Rh₂Ru₃ in C2/m, no. 12 by PBE => E_form 0.00 eV/atom